Computed values

HSE predicts that Bi6TeO12 (space group R-3) has a computed E_gap of 3.52 eV.